Computed values

Crystal	Functional	Misfit strain ε$_{m}$ of the film, referenced to its own fcc (111) (tensile positive) [%]
fully strained (unrelaxed in-plane) epitaxial Cu layer on Ir(111)	r2SCAN+rVV10	7.7